{"formula": "otherwise clean GaSb(110)", "case": "reaction PHC(CH3)3* → PH* + H* + CH2C(CH3)2(g) (β-hydride elimination; the group's β H atom goes to a surface Sb atom that is three or more bonds from its site) at two bonded surface atoms (Ga-PHC(CH3)3 and Sb-H), 1.58 nm² cell", "xc": "RPBE//r2SCAN+rVV10", "remark": "not checked against measurements; a lower path may exist", "forward barrier, highest climb from a minimum to a saddle point [eV]": 2.68, "ΔE‡_rev (adsorbed products) [eV]": 0.24, "overall energy barrier including desorption (largest rise from any state to a later one) [eV]": 2.68}